We ran r2SCAN+rVV10 on the hexagonal BN(0001)/RhF3(0001) interface and found that its interface separation energy is 0.427 J m⁻², its shortest film–substrate distance is 2.19 angstrom and its interface dipole potential step ΔV is -3.32 eV.
When NaCa2IO6 (space group P21/c) is calculated with DD-RSH-CAM, the calculated E_g (DD-RSH-CAM) is 7.15 eV.
When the FeAl6(001)/ZrRu(110) interface, lattice match 2 is calculated with r2SCAN+rVV10, the interface separation energy is 3.48 J m⁻², the shortest film–substrate distance is 2.46 angstrom and the Φ(FeAl6) − Φ(ZrRu) is 0.236 eV.
When the Ti(0001)/Cu(111) interface is calculated with r2SCAN+rVV10, the interface separation energy is 4.08 J m⁻², the shortest film–substrate distance is 2.43 angstrom and the Φ(Ti) − Φ(Cu) is -0.217 eV.
When the PrHg(100)/PbS(100) interface is calculated with r2SCAN+rVV10 (remark: this method failed a lab check: work of separation), the interface separation energy is 1.85 J m⁻².
We ran r2SCAN+rVV10 on the A15 W(110)/AlTi4N3(0001) interface, lattice match 2 and found that its interface separation energy is 5.25 J m⁻², its shortest film–substrate distance is 2.62 angstrom and its Φ(W) − Φ(AlTi4N3) is -0.103 eV.
We ran r2SCAN+rVV10 on Pa-3 MgSe2(100) on Fd-3m Ge(100) and found that its interface separation energy is 0.911 J m⁻², its shortest film–substrate distance is 2.33 angstrom and its interface dipole potential step ΔV is 0.577 eV.
We ran r2SCAN+rVV10 on rhombohedral Sc3SbTe2 (space group R-3m, #166) and found that its mean atomic volume is 25.3 Å^3/atom.
When the AlOCl/In2Se3-oct vdW heterojunction is calculated with r2SCAN+rVV10, the interlayer adhesion energy is 10.6 meV/Å^2, the interfacial distance is 3.48 angstrom and the potential step due to the interface dipole is -0.0840 eV.
When a film of Al(111) on Nb2O5(100) is calculated with r2SCAN+rVV10 with HSE06 band edges (remark: this method failed a lab check: a barrier's change between two metals on one substrate), the Schottky barrier to the conduction band is 0.249 eV and the Schottky barrier to the valence band is 3.86 eV.
When the ScNiSb(100)/Bi2OS2(001) interface is calculated with r2SCAN+rVV10, the interface separation energy is 1.31 J m⁻², the shortest film–substrate distance is 2.21 angstrom and the interface dipole potential step ΔV is -0.263 eV.
We ran r2SCAN+rVV10 on the Zr5Te4(110)/TaP(101) interface and found that its interface separation energy is 1.55 J m⁻², its shortest film–substrate distance is 2.62 angstrom and its Φ(Zr5Te4) − Φ(TaP) is -1.12 eV.
We ran r2SCAN+rVV10 on Fm-3m Fe3Si(110) on F-43m SiGe(110) (remark: this method failed a lab check: work of separation) and found that its interface separation energy is 3.12 J m⁻².
We ran r2SCAN+rVV10 with HSE06 band edges on I41md NbP(001) on P-4m2 Ga2AsP(100) [zincblende (110)] (remark: this method failed a lab check: a barrier's change between two metals on one substrate) and found that its Schottky barrier to the conduction band is 1.28 eV and its Schottky barrier to the valence band is 0.476 eV.
We ran DFT (r2SCAN) on the CoSi3/a-HfO2 interface (remark: a learned potential made the glass; this method failed a lab check: effective work function on HfO₂) and found that its metal gate effective work function is 3.84 eV.
When the MgI2(01-11)/La2O2Te(102) interface, lattice match 2 is calculated with r2SCAN+rVV10, the interface separation energy is 0.570 J m⁻², the shortest film–substrate distance is 1.93 angstrom and the interface dipole potential step ΔV is -0.112 eV.